Simulation summary

Substitutional germanium on the sulfur site in 1T-HfS2 (#164) was studied in r2SCAN+rVV10, where its minimum Ge–S interatomic distance in charge state +4 equals 2.41 Å, its displacement of Ge from the lattice site in charge state +4 equals 1.60 Å, its minimum Ge–Hf interatomic distance in charge state 0 equals 2.77 Å, its displacement of Ge from the lattice site in charge state 0 equals 0.35 Å, its minimum Ge–Hf interatomic distance in charge state -1 equals 2.65 Å and its displacement of Ge from the lattice site in charge state -1 equals 0.37 Å.